Calculated properties

formula; system; method; remark; result
beta-silicon nitride; carbon at the silicon position (CSi), charge -2, atom: N with 1 C at 1.51 Å and 2 Si at 1.71 to 1.72 Å, 1.5 Å from the defect; PBEsol ΔSCF on r2SCAN geometries; such values missed their lab check; "core-level N 1s binding-energy shift (relative to the same site in the perfect crystal) -1.32 eV; core-level N 1s binding-energy shift (relative to the mean over N's sites in the perfect crystal) -1.23 eV"
low-cristobalite SiO₂ (101) facet terminated by single silanols at 4.9/nm²; "N atom (in C4H13N2Si; bonded to 2 C and Si; accepting an H bond from O) of the adsorbed product of the step O-H* + SiH(NMe2)3 → O-SiH(NMe2)2* + HNMe2, coverage 0.61 per nm²"; PBEsol ΔSCF on r2SCAN+rVV10 geometries; "not checked against measurements; the product may have lower forms"; core-level N 1s binding-energy shift (relative to N bonded to 2 C and Si in gaseous SiH(NMe2)3) 0.71 eV
amorphous HfO₂ surface at a coverage of 6.7 OH per nm²; N atom (bonded to C and N, and to Hf of the surface) of intact adsorbed 1,2,4-triazole, coverage 0.84 per nm²; r2SCAN ΔSCF on r2SCAN+rVV10 geometries; "not checked against measurements; one small patch, and a learned potential made the glass"; "core-level N 1s binding-energy shift (relative to N bonded to C and N in gaseous triazole) -0.64 eV; initial-state part of the N 1s shift (relative to N bonded to C and N in gaseous triazole) 0.89 eV; final-state (screening) part of the N 1s shift (relative to N bonded to C and N in gaseous triazole) -1.53 eV"
aluminum nitride; interstitial carbon (Cᵢ), charge +2, atom: N with 1 C at 1.19 Å and 3 Al at 2.09 Å, 1.2 Å from the defect; PBEsol ΔSCF on r2SCAN geometries; such values missed their lab check; core-level N 1s binding-energy shift (relative to the perfect crystal) 4.27 eV
bare GaN(10-10); "N atom (in C6H18HfN3; bonded to 2 C and Hf) of the adsorbed product of the step Hf(NMe2)4 → Hf(NMe2)3* + NMe2*, coverage 1.01 per nm²"; HSE06 ΔSCF on r2SCAN+rVV10 geometries; "not checked against measurements; the product may have lower forms"; core-level N 1s binding-energy shift (relative to N bonded to 2 C and Hf in gaseous Hf(NMe2)4) 0.31 eV
O-covered Mo(110) (0.50 ML, threefold sites, 2×1); "N atom (in N2; bonded to N, and to Mo of the surface) of reacted N2O (split into N2 (on Mo) and O (on Mo)), coverage 0.89 per nm²"; r2SCAN ΔSCF on r2SCAN+rVV10 geometries; "not checked against measurements; other products may be lower"; "core-level N 1s binding-energy shift (relative to N bonded to N in gaseous N2O, after adding the adsorbate-free surface's work function) -3.16 eV; initial-state part of the N 1s shift (relative to N bonded to N in gaseous N2O, after adding the adsorbate-free surface's work function) 1.41 eV; final-state (screening) part of the N 1s shift (relative to N bonded to N in gaseous N2O, after adding the adsorbate-free surface's work function) -4.57 eV"
Ru(0001), with a quarter layer of O in hcp hollows (2×2); "N atom (in H3N2; bonded to 2 H and N, and to Ru of the surface) of the adsorbed product of the step N2H4 → NHNH2* + H* (N2H4 dissociates at a bond to H), coverage 0.99 per nm²"; RPBE ΔSCF on r2SCAN+rVV10 geometries; "not checked against measurements; the product may have lower forms"; core-level N 1s binding-energy shift (relative to N bonded to 2 H and N in gaseous N2H4, after adding the adsorbate-free surface's work function) -0.30 eV
bare Si(100) in the p(2×2) buckled-dimer reconstruction; N atom (bonded to 2 C and Si) of intact adsorbed SiH3(NiPr2), coverage 0.85 per nm²; r2SCAN ΔSCF on r2SCAN+rVV10 geometries; "not checked against measurements; at best metastable, as a reacted form is lower"; "core-level N 1s binding-energy shift (relative to N bonded to 2 C and Si in gaseous SiH3(NiPr2)) 0.10 eV; initial-state part of the N 1s shift (relative to N bonded to 2 C and Si in gaseous SiH3(NiPr2)) 1.82 eV; final-state (screening) part of the N 1s shift (relative to N bonded to 2 C and Si in gaseous SiH3(NiPr2)) -1.72 eV"
SiO₂-on-Si₃N₄ structure; "N atom (bonded to 3 Si at 1.69 to 1.75 Å; 2.7 Å from the defect's centre; 6.5 Å into the amorphous Si3N4 from the interface) at an N vacancy (charge -2; spin moment 1 μB; 4.6 Å into the amorphous Si3N4 from the interface) in a stack"; HSE06 ΔSCF; "atoms' shifts narrowly missed their lab check; one small model of the interface; the mean of any spin-split line; atoms move off their sites"; core-level N 1s binding-energy shift (relative to the same atom without the defect) -1.05 eV
amorphous InGaZnO4 with 6.9 OH per nm²; "N atom (in a molecule with no bond to the surface; bonded to H and 2 Si; accepting an H bond from O, donating an H bond to O) of intact adsorbed SiMe3(NHSiMe3), coverage 0.86 per nm²"; r2SCAN ΔSCF on r2SCAN+rVV10 geometries; "not checked against measurements; one small patch, and a learned potential made the glass; the surface is metastable, as it has a lower form"; "core-level N 1s binding-energy shift (relative to N bonded to H and 2 Si in gaseous SiMe3(NHSiMe3)) -0.55 eV; initial-state part of the N 1s shift (relative to N bonded to H and 2 Si in gaseous SiMe3(NHSiMe3)) 0.57 eV; final-state (screening) part of the N 1s shift (relative to N bonded to H and 2 Si in gaseous SiMe3(NHSiMe3)) -1.12 eV"